First-principles data

Within rev-vdW-DF2, the dissociation of adsorbed HI into adsorbed H and I on Mo(110) with 4.5 preadsorbed N(CH₃)₂ per nm² (1.12 nm² cell) (remark: not checked against measurements; the layer rearranges into a higher form than its reference, and a lower one may exist) is found to have a ΔE_rxn (species adsorbed separately) of -2.38 eV.
the surface reaction CH₃CH₂I_ads → CH₂CH₂I_ads + H_ads on Ru(0001) with 11.8 × 10¹⁴ cm⁻² of preadsorbed F (1.02 nm² cell) was studied in optB88-vdW//rev-vdW-DF2 (remark: not checked against measurements), where its ΔE_rxn (species adsorbed separately) equals 1.83 eV.